With DFT (PBEsol), we obtain for TiSiC2 (P63mc) a lowest Γ-point phonon frequency excluding acoustic modes (imaginary reported as negative) of 102.9 cm-1.